DFT results

With HSE, we obtain for CaLa2TiO6 (P21/c) a calculated band gap of 5.02 eV.
Calculations on YSbSe3 (Pnma) with r²SCAN+rVV10 yield a calculated band gap of 0.99 eV.
With an optimally tuned hybrid with spin-orbit coupling, we obtain for zinc diselenide (ZnSe2) (P-421m) a calculated band gap of 2.54 eV.
With HSE, we obtain for AcBi3S6 (P21/m) a calculated band gap of 2.02 eV.
With GW (G₀W₀@r²SCAN), we obtain for Na2AsS3 (C2/m) (start: r²SCAN) a calculated band gap of 3.94 eV.
With HSE, we obtain for Sr2Cu2CoO2Se2 (I4/mmm) a calculated band gap of 2.32 eV.
With r²SCAN+rVV10, we obtain for Ag4SnSe5 (P21/c) a calculated band gap of 0.00 eV.
Calculations on MgV2Ru3 (P-3m1) with r²SCAN yield a calculated band gap of 0.00 eV.